* hydroxylated monoclinic-phase HfO2 (-111), OH site density 2.3 per nm² terminal plus 2.3 per nm² bridging, reaction O-H* + InMe3 → O-InMe2* + CH4 (first ligand exchange), 1.31 nm² cell: RPBE//r²SCAN+rVV10 (remark: r2SCAN+rVV10 missed its lab check on barriers) energy barrier measured from the adsorbed state 0.77 eV, relative energy of the transition state (zero = separated reactants) 1.10 eV, reverse activation barrier measured from the adsorbed final state 1.76 eV, overall reaction barrier, maximum energy rise from any state to a subsequent state, including product desorption 1.10 eV